Simulation summary

[MACE-MPA-0 (machine-learned potential)] Al₄NiRh₂Ir in Amm2: volume = 13.3 Å³/atom
[DFT-HSE06] AuBaGe in P2₁3, Sb_Ge defect, 1/8 substitution: substitution energy = -0.56 eV
[DFT-PBEsol] SnCa₂Ba in Cmcm, (001) face, 9.0 Å slab: surface energy = 0.62 J/m2
[PET-OMat-S (machine-learned potential)] BaMg2Au3 in P4/mmm: elastic constant C44 = 21.20 GPa, Poisson's ratio (Hill average) = 0.332, longitudinal speed of sound in a polycrystal = 2.884 km/s, transverse speed of sound in a polycrystal = 1.447 km/s, elastic Debye temperature = 171.6 K
[DFT-HSE06] Mg₂GeSe₄ in Fd-3m: energy of formation = -0.84 eV/atom
[DFT-r2SCAN] LaY5Sb6 in C2/m: density of states within about 0.4 eV of the Fermi level = 0.122 states/eV per atom
[DFT-PBEsol] CoIr₂Ru, (100) film, approximately 8 Å in thickness, {110}-oriented with respect to the parent tetragonal axes (remark: doubtful): density of states within about 0.2 eV of the Fermi level = 1.567 states/eV per atom, spin polarisation near the Fermi level = -7.15 %, largest spin moment on one atom = 1.471 μB
[BLYP] Mg₂C in Fm-3m, Cl_C defect, 1/16 substitution (remark: doubtful: it includes the strain energy of another functional's geometry): substitution energy = 2.52 eV
[SevenNet-0 (machine-learned potential)] GaAuS₂ in R-3m (remark: without LO-TO splitting): top optical phonon = 364 cm-1
[r2SCAN+SOC] MoWNb₂Si₈ in Cmm2, V_Nb× defect (site 1 of 2), 36-atom host supercell: density of states within about 0.4 eV of the Fermi level = 0.293 states/eV per atom
[DFT-r2SCAN] Ti4AuSbN2 in P-6m2, Pb substituting for Sb, 1 in 4: density of states within about 0.4 eV of the Fermi level = 0.672 states/eV per atom
[DFT-PBEsol] Zn₃CdSe₃Te in Imm2: hole mass (harmonic mean over directions) = 0.190 m_e